Compound; Symmetry; Case; Theory; Remark; Result
monoclinic In2GaP2As; Cm; Cd_In center (next to 1 As and 3 P), 1/12 substitution; DFT (LDA); doubtful: it includes the strain energy of another functional's geometry; energy of substitution 0.9 eV
SiGe; P-6m2; (0001) surface, 12.9 Å film, hydrogen-capped; DFT (LDA); -; VBM depth below vacuum 4.5 eV
Al5AsP3Sb; Cm; -; DFT-PBEsol; doubtful; electron band mass 0.32 m₀
tetragonal UAs2; P4/nmm; (100) slab, 7.8 Å thick; DFT (LDA); -; work function Φ 4.4 eV
orthorhombic Ga3Al3P2As4; Pmm2; -; PET-MAD-S 1.6 (machine-learned potential); -; E_f -0.6 eV/atom
hexagonal ScPdGa; P-6m2; V_Sc× center, 36 atoms/cell; HISS; -; DOS within ~0.4 eV of EF 0.416 states/eV per atom
Zr4TaN4; I4/m; neutral Ta-on-Zr antisite, 36-atom cell, from the pure elements; r2SCAN+SOC; doubtful: it includes the strain energy of another functional's geometry; ΔEf 1.5 eV
orthorhombic YCuMnTe3; Cmcm; sheet, 2-layer; rVV10; -; "DOS within ~0.2 eV of EF 0.239 states/eV per atom; spin polarization P close to the Fermi level 11.16 %; largest on-site spin moment 4.092 μB"
Ba5Au2Ga; Fmmm; Li substituting for Au, 1 in 8; BEEF-vdW; -; DOS within ~0.4 eV of EF 1.060 states/eV per atom
orthorhombic Ti3Ta2NbGeSi2; Amm2; -; DFT-PBEsol; -; average volume per atom 16 Å³ per atom
monoclinic ZrSe2Br2; C2/m; Nb_Zr center, 1/10 substitution; vdW-DF2; -; "net spin magnetic moment per cell 1.003 μB; largest on-site spin moment 0.562 μB"
tetragonal CaIrNiP2; I-4m2; As_P center, 1/10 substitution; DFT-HSE06; -; DOS within ~0.4 eV of EF 0.331 states/eV per atom